ωB97M-V/SMD//B3LYP-D4 predicts that TS1 for Sc–O cleavage by HF in the Sc$_2$O$_3$ cluster model Sc(OH)$_2$(H$_2$O)-OSc(OH)$_2$(H$_2$O) in aqueous solution (3 further explicit waters, etchant at 1 mol/L, a path on which the metal first binds the new group; at this point: Sc-F forms) has a Wiberg bond index of the forming Sc–F bond of 0.11.